Calculated properties

Crystal; Symmetry; Case; Method; Remark; Result
amorphous Al₂O₃ with 7.2 F atoms/nm²; -; Cl atom (bonded to Si) of intact adsorbed SiH2Cl2, coverage 0.90 per nm²; PBEsol ΔSCF on r2SCAN+rVV10 geometries; "not checked against measurements; one small patch, and a learned potential made the glass; the surface is metastable, as it has a lower form"; Cl 2p3/2 XPS chemical shift referenced to the Cl atom bonded to Si in the free SiH₂Cl₂ molecule 0.06 eV
OH/MgO(100) adsorption system with a bare substrate; -; coverage 0.71 per nm², intact; r2SCAN+rVV10; -; "deformation energy of the surface 0.45 eV; deformation energy of the adsorbate 0.00 eV; interaction energy of the strained adsorbate and surface in the distortion/interaction analysis -1.62 eV; nonlocal dispersion contribution to the adsorption energy -0.09 eV; adsorption ΔZPE 0.12 eV; maximum adsorbate vibrational wavenumber (harmonic approximation) 3793 1/cm"
PtSi; Pnma; jump of one host Si atom into a neighboring Si vacancy, 3.61 Å jump with fractional vector 0, -1, 0; LAK + a wind-force scattering model; "the same calculation in r2SCAN missed its lab check; the crystal distorts easily, so it may depend on the cell; its sign is often wrong in transition metals"; K (= Z*_w·ρ, j ∥ jump direction, negative along the electron flow) -162 μΩ cm
rhombohedral ZnInGaO4; R3m; B on the Zn site; HSE06 hybrid DFT; "a further charge may be stable; this method missed its lab check"; "q_max (stable charge states) 1 e; lowest value of q among the stable charge states 0.00 e"
gas-phase ion-pair formation e⁻ + Co(CO)(NO)(CNMe) → Co(CO)(NO)⁺ + CNMe⁻ (as loosely held pieces) + e⁻; -; CNMe: methyl isocyanide; B2GP-PLYP-D3(BJ)//ωB97X-D3(BJ); not checked against measurements; thermochemical reaction threshold ΔE(0 K) 9.05 eV
anatase (titanium(IV) oxide); -; Cu_Ti defect, charge +1, spin 2, about Cs symmetry, nucleus: O with 2 Ti at 1.92 Å and 1 Cu at 1.96 Å, 1.96 Å from the atom with the most spin; PBEsol on HSE06 geometries; "a lower, rearranged state exists; the sign means little, as η is near 1"; ¹⁷O C_Q -3.38 MHz
α-quartz SiO2; P3221; interstitial H, charge 0, spin 1/2, about C2 symmetry, nucleus: O with 2 Si at 1.61 Å, 2.31 Å from the atom with the most spin, mean of 2 alike; r2SCAN on HSE06 geometries; this charge is never the stable one; "¹⁷O C_Q -5.29 MHz; local spin population from Voronoi analysis 0.028 electrons"
δ′-dititanium nitride; I4₁/amd; r2SCAN structure; PBEsol + Boltzmann transport with a constant relaxation time; "the same calculation in r2SCAN missed its lab check on Hall coefficients for a constant mean free path; the mean Hall coefficient's sign depends on the scattering that is assumed"; "ordinary Hall coefficient for B ∥ a and ω_cτ ≪ 1 at 295 K (R_H < 0 for electrons) -0.479 ×10⁻¹⁰ m³/C; 295 K low-field ordinary Hall coefficient (B along c, electrons negative, holes positive) 0.089 ×10⁻¹⁰ m³/C; 295 K ordinary Hall coeff. (low field, avg. over directions, − for electrons, + for holes) -0.290 ×10⁻¹⁰ m³/C"
a-Si₃N₄ with 4.3 NH₂/nm² and 4.3 NH/nm²; -; "reaction N-H* + Ru(cymene)(chd) → N-Ru(cymene)(chd·H)* (Ru(cymene)(chd) = (1,3-cyclohexadiene)(p-cymene)ruthenium) at a full inhibitor layer of acetylacetone (enol) (bound by Hacac + NH2* → C5H7O2* + NH3; 3.4 per nm²), less one molecule per cell,, 1.16 nm² cell"; rev-vdW-DF2//r2SCAN+rVV10; "not checked against measurements; a spectator ligand has slipped on or left its metal; its edge-sharing tetrahedra may be unusually reactive; one patch of a glass that a learned potential made; other bonds change too; the slab has a lower form"; E(adsorbed products) − E(separated reactants) 0.95 eV
a-HfO₂ (6.7 OH/nm²); -; "reaction Hf(NMe2)4 → HfC8H24N4(H)* (in which the surface's O-H bond parts, with what it took from the surface in brackets; Hf(NMe2)4 = tetrakis(dimethylamido)hafnium) at a full inhibitor layer of CF3COOH (bound by CF3COOH + OH* → C2O2F3* + H2O; 4.2 per nm²), 1.19 nm² cell"; r2SCAN+rVV10; "not checked against measurements; a product has no bond to the surface, and might desorb; one patch of a glass that a learned potential made"; E(adsorbed products) − E(separated reactants) -1.18 eV
GaP (001) (clean, 2x4 mixed-dimer reconstruction); -; "reaction Zn(CH3)2(g) → ZnCH3* + CH3* (dissociative adsorption; ZnCH3 goes to the P atom and CH3 to the Ga atom) at the two atoms of one dimer (bare Ga and bare P), 2.36 nm² cell"; HSE06-D3(BJ)//r2SCAN+rVV10; not checked against measurements; "adsorption energy before reaction (negative if bound) -0.67 eV; ΔE_rxn from the separated reactants to the product -1.55 eV"
4H-SiC (P63mc) with As on 1.56% of the C sites (7.6×10²⁰ cm⁻³); -; periodic array of neutral dopants, site beside 4 Si (hexagonal), at the undoped r2SCAN lattice, site symmetry 3m; r2SCAN meta-GGA; "not checked against measurements; another form is close in energy, and other methods may prefer it"; "avg. NN bond length at the As atom 2.197 angstrom; smallest interatomic separation between As and its nearest neighbors (NN) 2.195 angstrom; maximum nearest-neighbor (NN) distance d_max of As 2.205 angstrom; deviation of the arsenic position from the ideal site 0.00 angstrom; average first-shell distance around the replaced atom in the undoped lattice 1.886 angstrom; mean linear strain ε_lin if the fixed-cell constraint were released 0.392 %"
pristine (110) facet of Mo; -; ordered monolayer of the phosphonic acid C12H24F3O3P (R-PO(OH)2 → RPO3H* + ½ H2, R = 12,12,12-trifluorododecyl), 3.58 molecules per nm², 1 per cell; rev-vdW-DF2; this kind of calculation missed its lab check; height of the monolayer's topmost atom above that of the uncoated surface, excluding hydrogen atoms 14.2 angstrom
amorphous mixed oxide of indium, gallium and zinc in the atomic proportions 1:3:2; -; O atom (bonded to 1 In and 2 Ga at 1.84 to 2.12 Å), defect-free, quenched sample 3; HSE06 on r2SCAN geometries; "such values missed their lab check; a learned potential made the glass"; ¹⁷O quadrupolar coupling constant C_Q 5.92 MHz
bare NiSi(010), in the setting Pnma, whose b is the shortest axis; -; "Cl atom (bonded to Si of the surface; one of 2 alike) of reacted Cl2 (split into 2 × Cl (on Si)), coverage 0.89 per nm²"; RPBE ΔSCF on r2SCAN+rVV10 geometries; "its lab check passed, but had no case like this; the thin slab distorts; the surface is metastable, as it has a lower form; other products may be lower"; Cl 2p3/2 binding energy (referenced to the Fermi level, calibrated to one measured line) 198.63 eV
the aqueous cleavage of the Si-Cl bond of SiH2(SiH3)-Cl (a cluster model of silicon after a halogen's etch) by OH⁻; -; 3 further explicit waters, etchant at 1 mol/L, direct path with no adduct; PBE0-D3(BJ)/SMD//B3LYP-D4; "this method missed its lab check; rough, as its top isn't a saddle"; "Gibbs free energy barrier at 25 °C (largest rise from the reactants or any preceding minimum) 31.3 kJ/mol; per-bond log10 TST rate (rate in s⁻¹) for 1 M etchant at T = 25 °C 7.3"